[CCSD(T)//ωB97X-D3(BJ)] gas-phase dissociative ionization e⁻ + SnH2(vinyl) → SnH(vinyl) + H⁺ + 2 e⁻ (remark: not checked against measurements): Eth (thermochemical, 0 K) = 15.51 eV
[RPBE//r2SCAN+rVV10] bare (0001) face of ruthenium, 1,3-diisopropylimidazol-2-ylidene adsorbed, 1.01 nm² supercell (remark: not checked against measurements; crowded by its periodic images): molecular ΔE_ads (negative for binding) = -0.07 eV